{"compound": "PdCrCl6", "space_group": "C2", "method": "r2SCAN+U+rVV10", "formation enthalpy [eV atom⁻¹]": -0.98}
{"compound": "Cu2BeO3", "space_group": "P-4m2", "method": "r2SCAN meta-GGA", "formation enthalpy [eV atom⁻¹]": -1.47}
{"compound": "monoclinic Cl2N2S3", "space_group": "P21", "method": "PBE+D3", "formation enthalpy [eV atom⁻¹]": 0.17}
{"compound": "TlCu2InSe4", "space_group": "I-42m", "method": "r2SCAN meta-GGA", "formation enthalpy [eV atom⁻¹]": -0.43}